Computed values

| Compound | Symmetry | Theory | Result |
|---|---|---|---|
| orthorhombic La7S5Sb | Cmcm, No. 63 | r2SCAN+rVV10 | lanthanum 5d density of states at the Fermi energy per eV per lanthanum atom 0.85; lanthanum 4f density of states at the Fermi energy per eV per lanthanum atom 0.14; antimony 5s density of states at the Fermi energy per eV per antimony atom 0.005; antimony 5p density of states at the Fermi energy per eV per antimony atom 0.070; sulfur 3p density of states at the Fermi energy per eV per sulfur atom 0.056 |
| monoclinic Cu3ZnZr | P21/m, No. 11 | r2SCAN | zirconium 4d density of states at the Fermi energy per eV per zirconium atom 1.20; copper 3d density of states at the Fermi energy per eV per copper atom 0.11; zinc 3d density of states at the Fermi energy per eV per zinc atom 0.008 |
| SrAu6In4 | P-6 | r2SCAN | strontium 4d density of states at the Fermi energy per eV per strontium atom 0.50; gold 5d density of states at the Fermi energy per eV per gold atom 0.096; indium 5s density of states at the Fermi energy per eV per indium atom 0.11; indium 5p density of states at the Fermi energy per eV per indium atom 0.52 |
| tetragonal Ag4SrY3 | P4/mmm, No. 123 | r2SCAN | strontium 4d density of states at the Fermi energy per eV per strontium atom 0.58; yttrium 4d density of states at the Fermi energy per eV per yttrium atom 0.98; silver 4d density of states at the Fermi energy per eV per silver atom 0.058 |
| triclinic Bi3In2 | P1, No. 1 | r2SCAN+rVV10 | indium 5s density of states at the Fermi energy per eV per indium atom 0.092; indium 5p density of states at the Fermi energy per eV per indium atom 0.27; bismuth 6s density of states at the Fermi energy per eV per bismuth atom 0.032; bismuth 6p density of states at the Fermi energy per eV per bismuth atom 0.51 |
| Sr2CoPdIn4 | Amm2 | r2SCAN | strontium 4d density of states at the Fermi energy per eV per strontium atom 0.34; cobalt 3d density of states at the Fermi energy per eV per cobalt atom 0.69; palladium 4d density of states at the Fermi energy per eV per palladium atom 0.12; indium 5s density of states at the Fermi energy per eV per indium atom 0.056; indium 5p density of states at the Fermi energy per eV per indium atom 0.38 |
| monoclinic As2La4SSi | P2/m, No. 10 | r2SCAN+rVV10 | lanthanum 5d density of states at the Fermi energy per eV per lanthanum atom 0.12; lanthanum 4f density of states at the Fermi energy per eV per lanthanum atom 0.024; silicon 3p density of states at the Fermi energy per eV per silicon atom 0.29; arsenic 4s density of states at the Fermi energy per eV per arsenic atom 0.001; arsenic 4p density of states at the Fermi energy per eV per arsenic atom 0.068; sulfur 3p density of states at the Fermi energy per eV per sulfur atom 0.009 |
| orthorhombic AuCsGdTe3 | Cmcm, No. 63 | r2SCAN+rVV10 | gadolinium 5d density of states at the Fermi energy per eV per gadolinium atom 0.15; gadolinium 4f density of states at the Fermi energy per eV per gadolinium atom 0.053; gold 5d density of states at the Fermi energy per eV per gold atom 0.38; tellurium 5s density of states at the Fermi energy per eV per tellurium atom 0.005; tellurium 5p density of states at the Fermi energy per eV per tellurium atom 0.75 |
| monoclinic CLa8N3 | C2/m, No. 12 | r2SCAN+rVV10 | lanthanum 5d density of states at the Fermi energy per eV per lanthanum atom 0.53; lanthanum 4f density of states at the Fermi energy per eV per lanthanum atom 0.067; carbon 2p density of states at the Fermi energy per eV per carbon atom 0.098; nitrogen 2p density of states at the Fermi energy per eV per nitrogen atom 0.066 |
| tetragonal RuSc2Y | P4/mmm, No. 123 | r2SCAN | yttrium 4d density of states at the Fermi energy per eV per yttrium atom 1.82; scandium 3d density of states at the Fermi energy per eV per scandium atom 0.61; ruthenium 4d density of states at the Fermi energy per eV per ruthenium atom 0.20 |
| tetragonal Sc2ZnZr | P4mm, No. 99 | r2SCAN | scandium 3d density of states at the Fermi energy per eV per scandium atom 0.87; zirconium 4d density of states at the Fermi energy per eV per zirconium atom 0.97; zinc 3d density of states at the Fermi energy per eV per zinc atom 0.012 |
| tetragonal BiGa2Rh5Y2 | P4/mbm, No. 127 | r2SCAN | yttrium 4d density of states at the Fermi energy per eV per yttrium atom 0.20; rhodium 4d density of states at the Fermi energy per eV per rhodium atom 0.25; gallium 4s density of states at the Fermi energy per eV per gallium atom 0.052; gallium 4p density of states at the Fermi energy per eV per gallium atom 0.12; bismuth 6s density of states at the Fermi energy per eV per bismuth atom 0.062; bismuth 6p density of states at the Fermi energy per eV per bismuth atom 0.16 |